Rb2LiAsO4 (space group Cmc2_1)
functional: DFT (r2SCAN)
elastic constant (C11): 90.0 GPa
elastic constant (C12): 21.5 GPa
elastic constant (C13): 18.2 GPa
elastic constant (C22): 54.3 GPa
elastic constant (C23): 28.1 GPa
elastic constant (C33): 75.3 GPa

SnV3O9 (space group Cc)
functional: r2SCAN+U and HSE06
elastic constant (C44): 15.8 GPa
elastic constant (C55): 36.6 GPa
elastic constant (C66): 35.4 GPa
elastic constant (C15): -8.0 GPa
elastic constant (C25): 5.7 GPa
elastic constant (C35): 9.5 GPa